Task: estimate the r2SCAN meta-GGA result for a (210)-oriented surface of cubic perovskite strontium stannate.
Answer: surface energy γ 1.52 J m⁻²

Q: What does r2SCAN+rVV10 give for a (118)-oriented surface of Bi₂SrZn [I4/mmm, tetragonal]?
A: The surface energy γ is 0.65 J m⁻².

Q: What does r2SCAN meta-GGA give for the (001) surface of RbLiSe [P4/nmm]?
A: The surface energy γ is 0.14 J m⁻².

Task: estimate the r2SCAN meta-GGA result for a (310)-oriented surface of aluminate sodalite Al₆O₁₂SeSr₄ (remark: may be polar).
Answer: surface energy γ 1.40 J m⁻²

Task: estimate the r2SCAN meta-GGA result for a (001)-oriented surface of Cu₁₄InZn [P4/mmm, tetragonal].
Answer: surface energy γ 1.35 J m⁻²

Task: estimate the r2SCAN meta-GGA result for a (100)-oriented surface of O₉Te₂V₂ [Fdd2, orthorhombic].
Answer: surface energy γ 0.57 J m⁻²

Q: What does r2SCAN meta-GGA give for the (11-1) surface of ZrTi7O16 [P1]?
A: The surface energy γ is 1.13 J m⁻².

Q: What does r2SCAN meta-GGA give for a (21-30)-oriented surface of kotulskite (palladium monotelluride) [P6₃/mmc, hexagonal]?
A: The surface energy γ is 0.51 J m⁻².

Task: estimate the r2SCAN meta-GGA result for a (100)-oriented surface of CdNSc₃ [Pm-3m, cubic].
Answer: surface energy γ 1.50 J m⁻²

Q: What does DFT-LDA give for a (100)-oriented surface of Pd₂Th₅ [C2/c, monoclinic]?
A: The surface energy γ is 1.44 J m⁻².

Task: estimate the r2SCAN meta-GGA result for a (10-11)-oriented surface of Pt₃Zr₇ [P6₃mc, hexagonal].
Answer: surface energy γ 1.78 J m⁻²

Q: What does r2SCAN meta-GGA give for a (010)-oriented surface of Bi₂OSr₃ [Pbam, orthorhombic]?
A: The surface energy γ is 0.50 J m⁻².